DFT-r2SCAN gives zinc hopping between interstitial positions in tantalum diboride (No. 191) a magnetic moment of Zn (in the lowest state) of 0 μB, a relaxation volume (in the lowest state) of 20.8 Å³ and a shortest Zn-B distance (in the lowest state) of 1.97 Å.